AlN / BLYP / calculated min. direct gap: 4.719 eV [expt.: band gap 6.1 eV (wurtzite, 0 K)]
altaite (PbTe) / HSE06@PBE / calculated min. direct gap: 0.947 eV [expt.: smallest direct gap 0.32 eV (rocksalt, 300 K)]